Compound, System, Theory, Remark, Result
rutile TiO2 with 1 Gd for Ti and 1 interstitial H in 16 formula units, "lowest arrangement found, stress-free, space group P1, the ideal rutile cell's axes a ≤ b", DFT (PBEsol), "the same calculation in r2SCAN+rVV10 missed its lab check; the rutile cell can't hold a distortion that may lower it; the cell is polar, so this may be a frozen ferroelectric's response; undoped rutile TiO2 comes out much too soft", soft TO mode frequency for E ∥ a 48 cm-1; soft-mode frequency (E ∥ b) 48 cm-1; soft-mode frequency ω_s in the c direction 66 cm-1; Δε_soft/ε_ion along a 0.13; fraction of the b-axis ionic permittivity due to the soft mode 0.18; fractional soft-mode contribution to ε_ion along c 0.25
perovskite PbTiO3 with 2 Zr for Ti in 8 formula units, "one quasi-random cell, stress-free, space group P4mm, pseudocubic axes a ≤ b ≤ c", r²SCAN+rVV10, "this method missed its lab check; functionals give different forms of the perovskite cell; the cell is polar, so this may be a frozen ferroelectric's response", soft TO mode frequency for E ∥ a 71 cm-1; soft-mode frequency (E ∥ b) 71 cm-1; soft-mode frequency ω_s in the c direction 148 cm-1; Δε_soft/ε_ion along a 0.22; fraction of the b-axis ionic permittivity due to the soft mode 0.22; fractional soft-mode contribution to ε_ion along c 0.17
PbTiO3 with the perovskite structure, "(110) layer biaxially strained by 0%, P1 space group, pseudocubic a axis no longer than b", DFT (PBEsol), "the same calculation in r2SCAN+rVV10 missed its lab check; the cell is polar, so this may be a frozen ferroelectric's response; r2SCAN+rVV10 missed a lab check of how strain shifts anatase's soft mode", soft TO mode frequency for E ∥ a 80 cm-1; soft-mode frequency (E ∥ b) 61 cm-1; soft-mode frequency ω_s in the c direction 61 cm-1; Δε_soft/ε_ion along a 0.64; fraction of the b-axis ionic permittivity due to the soft mode 0.52; fractional soft-mode contribution to ε_ion along c 0.85
anatase TiO2 co-doped with 1 Y and 1 V on Ti sites per 16 formula units, "stress-free P1 structure, lowest-energy arrangement identified, parent anatase axes, a ≤ b", DFT-LDA, "the same calculation in r2SCAN+rVV10 missed its lab check; the cell is polar, so this may be a frozen ferroelectric's response", soft TO mode frequency for E ∥ a 258 cm-1; soft-mode frequency (E ∥ b) 36 cm-1; soft-mode frequency ω_s in the c direction 323 cm-1; Δε_soft/ε_ion along a 0.26; fraction of the b-axis ionic permittivity due to the soft mode 0.48; fractional soft-mode contribution to ε_ion along c 0.29
anatase TiO2 co-doped with 4 Zn and 8 Sb on Ti sites per 12 formula units, "lowest-energy configuration found, zero stress, space group Cm, ideal anatase axes with a ≤ b", DFT-LDA, the same calculation in r2SCAN+rVV10 missed its lab check, soft TO mode frequency for E ∥ a 256 cm-1; soft-mode frequency (E ∥ b) 220 cm-1; soft-mode frequency ω_s in the c direction 350 cm-1
KTaO3 with the perovskite structure, "(110) film at -2% biaxial strain, space group Cmmm, pseudocubic axes a ≤ b", DFT-LDA, the same calculation in r2SCAN+rVV10 missed its lab check; functionals disagree on whether it's polar; r2SCAN+rVV10 missed a lab check of how strain shifts anatase's soft mode; the soft mode is very sensitive to the pseudopotentials, soft TO mode frequency for E ∥ a 37 cm-1; soft-mode frequency (E ∥ b) 37 cm-1; soft-mode frequency ω_s in the c direction 171 cm-1; Δε_soft/ε_ion along a 0.79; fraction of the b-axis ionic permittivity due to the soft mode 0.79; fractional soft-mode contribution to ε_ion along c 0.40
SrHfO3 perovskite (2 Bi_Sr + 1 Sr vacancy per 8 f.u.), "Pm-symmetry configuration, lowest in energy of those found, stress σ = 0, pseudocubic directions with c ≥ b ≥ a", r²SCAN+rVV10, "this method missed its lab check; the cell is polar, so this may be a frozen ferroelectric's response", soft TO mode frequency for E ∥ a 63 cm-1; soft-mode frequency (E ∥ b) 202 cm-1; soft-mode frequency ω_s in the c direction 57 cm-1; Δε_soft/ε_ion along a 0.18; fraction of the b-axis ionic permittivity due to the soft mode 0.09; fractional soft-mode contribution to ε_ion along c 0.18
Pb-substituted Ruddlesden-Popper Sr4Ti3O10 (1 Pb on Sr sites per 2 f.u.), "stress-free, space group P1, the ideal Ruddlesden-Popper cell's axes a ≤ b", DFT (PBEsol), "the same calculation in r2SCAN+rVV10 missed its lab check; the cell is polar, so this may be a frozen ferroelectric's response", soft TO mode frequency for E ∥ a 50 cm-1; soft-mode frequency (E ∥ b) 57 cm-1; soft-mode frequency ω_s in the c direction 86 cm-1; Δε_soft/ε_ion along a 0.74; fraction of the b-axis ionic permittivity due to the soft mode 0.21; fractional soft-mode contribution to ε_ion along c 0.11
Ca4Ti3O10 (Ruddlesden-Popper), "(001) film at +2% biaxial strain, space group Pc, the ideal Ruddlesden-Popper cell's axes a ≤ b", DFT (PBEsol), "the same calculation in r2SCAN+rVV10 missed its lab check; the Ruddlesden-Popper cell can't hold tilts that may lower it; the cell is polar, so this may be a frozen ferroelectric's response; r2SCAN+rVV10 missed a lab check of how strain shifts anatase's soft mode", soft TO mode frequency for E ∥ a 63 cm-1; soft-mode frequency (E ∥ b) 63 cm-1; soft-mode frequency ω_s in the c direction 200 cm-1; Δε_soft/ε_ion along a 0.16; fraction of the b-axis ionic permittivity due to the soft mode 0.16; fractional soft-mode contribution to ε_ion along c 0.16
perovskite-type SrZrO3 co-doped on the Zr sublattice with 1 Zn and 2 Nb per 8 formula units, "lowest-energy configuration found, zero stress, space group P-1, pseudocubic axes with a ≤ b ≤ c", DFT (PBEsol), the same calculation in r2SCAN+rVV10 missed its lab check, soft TO mode frequency for E ∥ a 153 cm-1; soft-mode frequency (E ∥ b) 82 cm-1; soft-mode frequency ω_s in the c direction 94 cm-1; Δε_soft/ε_ion along a 0.08; fraction of the b-axis ionic permittivity due to the soft mode 0.09; fractional soft-mode contribution to ε_ion along c 0.09
perovskite SrTiO3 with 4 Ba for Sr and 4 Hf for Ti in 8 formula units, "one quasi-random cell, stress-free, space group Cc, pseudocubic axes a ≤ b ≤ c", DFT (PBEsol), the same calculation in r2SCAN+rVV10 missed its lab check; omits the quantum motion that keeps real SrTiO3 non-polar, soft TO mode frequency for E ∥ a 65 cm-1; soft-mode frequency (E ∥ b) 158 cm-1; soft-mode frequency ω_s in the c direction 158 cm-1; Δε_soft/ε_ion along a 0.16; fraction of the b-axis ionic permittivity due to the soft mode 0.11; fractional soft-mode contribution to ε_ion along c 0.11
Sb-substituted anatase TiO2 with 4 of the Ti atoms replaced and 1 removed in every 12 formula units, "stress-free P1 structure, lowest-energy arrangement identified, parent anatase axes, a ≤ b", DFT (PBEsol), the same calculation in r2SCAN+rVV10 missed its lab check, soft TO mode frequency for E ∥ a 264 cm-1; soft-mode frequency (E ∥ b) 281 cm-1; soft-mode frequency ω_s in the c direction 259 cm-1; Δε_soft/ε_ion along a 0.15; fraction of the b-axis ionic permittivity due to the soft mode 0.10; fractional soft-mode contribution to ε_ion along c 0.10
La/Sc co-doped BaTiO3 perovskite (2 La replacing Ba and 2 Sc replacing Ti per 8 f.u.), "one fully relaxed SQS supercell, Cm symmetry, a_pc ≤ b_pc ≤ c_pc", r²SCAN+rVV10, "this method missed its lab check; the cell is polar, so this may be a frozen ferroelectric's response", soft TO mode frequency for E ∥ a 152 cm-1; soft-mode frequency (E ∥ b) 152 cm-1; soft-mode frequency ω_s in the c direction 71 cm-1; Δε_soft/ε_ion along a 0.13; fraction of the b-axis ionic permittivity due to the soft mode 0.13; fractional soft-mode contribution to ε_ion along c 0.26
a (100) superlattice of anatase TiO2 and SnO2, "2 and 2 cation planes in turn, stress-free, space group Pmna, the ideal anatase cell's axes", r²SCAN+rVV10, this method missed its lab check, soft TO mode frequency for E ∥ a 262 cm-1; soft-mode frequency (E ∥ b) 86 cm-1; soft-mode frequency ω_s in the c direction 293 cm-1; Δε_soft/ε_ion along a 0.46; fraction of the b-axis ionic permittivity due to the soft mode 0.29; fractional soft-mode contribution to ε_ion along c 0.51